Calculated properties

| formula | space group | case | theory | plasma frequency of the Drude term [eV] |
|---|---|---|---|---|
| Si3C | P-4m2 | - | r2SCAN+rVV10, from the optical spectrum | 1.55 |
| ordered Sr0.5Ca1.5Cd | P6/mmm, hexagonal | - | r2SCAN, from the optical spectrum | 3.30 |
| copper aluminum tin sulfide (Cu13Al2SnS16) | Pmm2, orthorhombic | - | r2SCAN, from the optical spectrum | 2.35 |
| Sc2InS4 | Fd-3m | - | r2SCAN, from the optical spectrum | 2.53 |
| yttrium zirconium telluride (YZrTe2) | R-3m, rhombohedral | - | r2SCAN, from the optical spectrum | 3.10 |
| In6Ga | P4/mmm | - | r2SCAN, from the optical spectrum | 7.67 |
| Rb-Ag-Au compound Rb3AgAu3 | Cmcm, orthorhombic | - | r2SCAN, from the optical spectrum | 3.40 |
| Mo4O7F | P1, triclinic | wavelength: 555, thickness: 200 | r2SCAN, from the optical spectrum | 1.59 |